Simulation summary

| Compound | System | Method | Remark | Binding energy of the complex (Fermi level at the valence band maximum, energy cost of separating the pair) [eV] |
|---|---|---|---|---|
| α-quartz SiO2 | Mg_Si-Zr_Si associate | HSE06 | Mg_Si–Zr_Si(0) has rearranged away from the named sites; the host may rearrange around Mg_Si–Zr_Si(0); the host may rearrange around Mg_Si(+1); a lower state of Mg_Si(+1) may be missing | 0.89 |